First-principles data

Crystal, Symmetry, Method, low-frequency dielectric constant
YIrO4, "P2_1/c, No. 14", PBEsol+U, 33
MnSb2F8, "C2/m, No. 12", r²SCAN+U+rVV10 and HSE06, 13